DFT results

| Formula | Space group | Method | Result |
|---|---|---|---|
| ScCoSi | Pnma | r2SCAN | NN Co–Si separation 2.32 angstrom; NN Sc–Co separation 2.68 angstrom |
| Rh₂Mg₉Ba | I4₁/amd, tetragonal | r2SCAN | NN Mg–Rh separation 2.78 angstrom; nearest-neighbour spacing d(Mg–Mg) 2.90 angstrom; NN Ba–Mg separation 3.74 angstrom |
| Mg6Rh5Sn | Immm | r2SCAN | NN Mg–Rh separation 2.61 angstrom; NN Mg–Sn separation 2.89 angstrom |
| Be₂MgH₆ | Ibam, orthorhombic | r2SCAN | NN Be–H separation 1.41 angstrom; NN Mg–H separation 1.81 angstrom |
| Hf3TiPd12 | P4/mmm | r2SCAN | nearest-neighbour spacing d(Pd–Pd) 2.77 angstrom; NN Ti–Pd separation 2.77 angstrom; NN Hf–Pd separation 2.79 angstrom |
| NiCr₂Ti₃P₆O₂₄ | P1, triclinic | r2SCAN+U | NN P–O separation 1.48 angstrom; NN Ti–O separation 1.86 angstrom; NN Ni–O separation 1.97 angstrom; NN Cr–O separation 2.07 angstrom |
| La₁₀Sb₃Se₇ | C2/m, monoclinic | r2SCAN+rVV10 | NN La–Se separation 3.04 angstrom; NN La–Sb separation 3.13 angstrom |
| AmAt3 | R-3 | r2SCAN+rVV10 | NN Am–At separation 3.19 angstrom |